First-principles data

Q: What does r2SCAN with semicore states give for an In atom (bonded to 7 O at 2.12 to 2.52 Å) in amorphous InGaZnO_x (In/Ga/Zn molar ratio 2/3/1) (quenched structure 8, no defects) (remark: such values missed their lab check, which had only other elements; a learned potential made the glass)?
A: The C_Q (e²qQ/h) of ¹¹⁵In is 148 MHz.

Task: estimate the LAK on r2SCAN geometries result for an In atom (bonded to 6 O; 2.68 Å from the defect) at an O vacancy holding two H (charge +2; as one H on metal and a hydroxyl; the missing O was bonded to 1 In, 2 Ga and 1 Zn; nearest metals Ga at 1.7 Å, Zn at 2.0 Å, In at 2.2 Å, Ga at 2.9 Å and In at 3.8 Å) in amorphous In-Ga-Zn oxide (In:Ga:Zn = 2:1:1) (remark: such values missed their lab check, which had only other elements; a learned potential made the glass).
Answer: C_Q (e²qQ/h) of ¹¹⁵In -196 MHz

Q: What does HSE06 on r2SCAN geometries give for an In atom (bonded to 5 O; 3.16 Å from the defect) at an O vacancy (charge 0; the missing O was bonded to 3 In; nearest metals In at 1.7 Å, In at 2.3 Å, In at 2.5 Å, In at 3.0 Å and In at 3.2 Å) in amorphous In-Zn oxide (In:Zn = 2:1) (remark: such values missed their lab check, which had only other elements; a learned potential made the glass; the structure isn't a minimum in HSE06)?
A: The C_Q (e²qQ/h) of ¹¹⁵In is 349 MHz.

Task: estimate the LAK on r2SCAN geometries result for an In atom (bonded to 6 O; 2.84 Å from the defect) at interstitial H (charge -1; as H on metal; nearest metals In at 1.9 Å, In at 2.0 Å, In at 2.8 Å, In at 3.3 Å and In at 3.6 Å) in In2O3 in the amorphous phase (remark: such values missed their lab check, which had only other elements; a learned potential made the glass; usually not the lowest form at this charge).
Answer: C_Q (e²qQ/h) of ¹¹⁵In -257 MHz

Q: What does LAK on r2SCAN geometries give for an In atom (bonded to 5 O at 2.06 to 2.25 Å) in amorphous InGaZnO_x (In/Ga/Zn molar ratio 10/1/1) (quenched structure 6, no defects) (remark: such values missed their lab check, which had only other elements; a learned potential made the glass)?
A: The C_Q (e²qQ/h) of ¹¹⁵In is -221 MHz.

Q: What does HSE06 on r2SCAN geometries give for an In atom (with a share of the trapped electrons; neighbours O at 2.11, 2.17 and 2.19 Å; nearest metal In at 2.80 Å; 3.25 Å from the defect) at interstitial H (charge -1; as a hydroxyl; nearest metals In at 2.6 Å, In at 2.6 Å, In at 3.0 Å, In at 3.0 Å and Ga at 3.2 Å) in amorphous In-Ga oxide (In:Ga = 3:1) (remark: such values missed their lab check, which had only other elements; a learned potential made the glass; it may ionize in a larger cell; metals trap two of the electrons, and in HSE06 such forms are almost never as stable as charge +1; includes a lasting rearrangement of the glass)?
A: The C_Q (e²qQ/h) of ¹¹⁵In is -346 MHz and the asymmetry parameter η of the electric field gradient tensor is 0.23.

Task: estimate the HSE06 on r2SCAN geometries result for an In atom (neighbours O at 2.06, 2.06, 2.17 and 2.17 Å; H at 1.87 Å; nearest metal Zn at 3.07 Å; 1.87 Å from the defect) at interstitial H (charge -1; as H on metal; nearest metals In at 1.9 Å, In at 2.0 Å, In at 2.8 Å, Zn at 3.0 Å and In at 3.2 Å) in amorphous In-Zn-O with In:Zn = 5:1 (remark: such values missed their lab check, which had only other elements; a learned potential made the glass; usually not the lowest form at this charge; includes a lasting rearrangement of the glass).
Answer: C_Q (e²qQ/h) of ¹¹⁵In 358 MHz and asymmetry parameter η of the electric field gradient tensor 0.50

Q: What does r2SCAN with semicore states give for an In atom (bonded to 6 O at 2.05 to 2.40 Å) in amorphous InGaZnO_x (In/Ga/Zn molar ratio 3/2/1) (quenched structure 4, no defects) (remark: such values missed their lab check, which had only other elements; a learned potential made the glass)?
A: The C_Q (e²qQ/h) of ¹¹⁵In is -248 MHz.